DFT results

Rh8Zn3Si5 [R3] by DFT-r2SCAN → calculated density 9.10 g/cm^3, energy above the convex hull of competing phases 83 meV/atom, cohesive energy per atom 5.13 eV per atom, total density of states (TDOS) at EF 0.51 per eV per atom